| crystal | symmetry | system | theory | work function [eV] | observed |
|---|---|---|---|---|---|
| La5Sn3 | P63/mcm | (0001) surface, ending in 2 La over La3Sn3 | DFT (r2SCAN) | 2.3 | - |
| La2CuAl7 | P4mm | (112) surface, ending in half a plane of Al over CuAl | DFT (r2SCAN) | 4.0 | - |
| HoCuPb | P63mc | (10-12) surface, ending in Cu over Pb | DFT (r2SCAN) | 3.8 | - |
| half-Heusler PdMgSb | - | (110) surface, terminated by PdMgSb over PdMgSb | DFT (r2SCAN) | 4.5 | - |
| tetragonal AlPdNi4P | P4/mmm | (100) surface, terminated by Ni2PdP over Ni2Al | DFT (r2SCAN) | 4.9 | - |
| rhombohedral Al8ScCa3 | R3m | (10-11) surface, terminated by Ca over 3 Al, Ca, Al and Sc | DFT (r2SCAN) | 3.2 | - |
| Sc2GeS | R-3m | (0001) surface, ending in half a plane of S over Sc | DFT (r2SCAN) | 4.7 | - |
| monoclinic Nb10LiO18 | P21/c | (010) surface, terminated by a half-occupied layer of O over Nb, 2 Nb, 2 Nb, LiO8, 2 Nb, 2 Nb, Nb, 10 O and Nb | DFT (r2SCAN) | 5.3 | - |
| hexagonal Tl | P63/mmc | (10-10) surface, terminated by Tl over Tl | DFT (r2SCAN) | 3.6 | Tl (hcp, P63/mmc): work function = 3.7 eV |
| fcc Co | - | (110) surface, terminated by Co over Co | DFT (r2SCAN) | 4.5 | Co (fcc, Fm-3m): work function = 5 eV |
| tetragonal In3MgLa12 | P4/mmm | (100) surface, terminated by La4MgIn3 over 8 La | DFT (r2SCAN) | 2.7 | - |
| orthorhombic Y3Si5 | Fdd2 | (001) surface, terminated by 2 Si over 3 Y | DFT (r2SCAN) | 4.5 | - |
| orthorhombic InBaP | Pnma | (100) surface, terminated by In over In | r²SCAN+rVV10 | 3.8 | - |
| L12 ZnPt3 | - | (100) surface, terminated by PtZn over 2 Pt | DFT (r2SCAN) | 5.1 | - |
| tetragonal VCuAg2Te4 | P-42m | (111) surface, terminated by V over Te | r²SCAN+rVV10 | 4.7 | - |
| tetragonal GaCuMg4 | I422 | (100) surface, terminated by 2 Mg over CuGa | DFT (r2SCAN) | 3.5 | - |
| tetragonal SnZnAu2Sr | I-4m2 | (101) surface, terminated by a half-occupied layer of Sr over Zn | DFT (r2SCAN) | 2.7 | - |
| hexagonal Ir5La | P6/mmm | (0001) surface, terminated by 3 Ir over LaIr2 | DFT (r2SCAN) | 5.4 | - |
| LaPt2In | P63/mmc | (10-10) surface, ending in half a plane of In over LaPt2 | DFT (r2SCAN) | 3.7 | - |
| orthorhombic InCo2Ho | Pmma | (100) surface, terminated by Co over HoCoIn | DFT (r2SCAN) | 4.0 | - |
| tetragonal Sn2Co | I4/mcm | (110) surface, terminated by a half-occupied layer of Sn over Sn | DFT (r2SCAN) | 4.6 | - |
| Ti2Ge3Si | Pmma | (001) surface, ending in Ge over Ti, pattern: 1 of 2 that end so | DFT (r2SCAN) | 4.2 | - |
| tetragonal RuNiHf2Sb2 | I-42d | (101) surface, terminated by Ni over HfSb and Ni | DFT (r2SCAN) | 4.0 | - |
| hexagonal ZnCaGe | P63/mmc | (0001) surface, terminated by a half-occupied layer of Ca over ZnGe | DFT (r2SCAN) | 1.6 | - |
| WC-type MoN | - | (10-10) surface, terminated by N over Mo | DFT (r2SCAN) | 5.3 | MoN (phase not stated): work function = 5.33 eV (capacitor top electrode material) |
| CaAs2 | P21/m | (10-2) surface, ending in As over Ca, As and As | DFT (r2SCAN) | 3.5 | - |
| tetragonal AuHf | P4/nmm | (101) surface, terminated by a half-occupied layer of Hf over Au | DFT (r2SCAN) | 3.9 | - |
| Co4GaAl3 | Pmmm | (001) surface, ending in CoGa over CoAl | DFT (r2SCAN) | 5.0 | - |
| C15 Ni2Hf | Fd-3m | (111) surface, terminated by a half-occupied layer of Hf over Ni | DFT (r2SCAN) | 4.4 | - |
| B2 CoFe | Pm-3m | (111) surface, terminated by Fe over Co | DFT (r2SCAN) | 4.0 | - |
| Sc5Ge3 | P63/mcm | (0001) surface, ending in Sc3Ge3 over 2 Sc | DFT (r2SCAN) | 4.2 | - |
| rhombohedral W5Ti2 | R-3m | (0001) surface, terminated by W over W | DFT (r2SCAN) | 4.2 | - |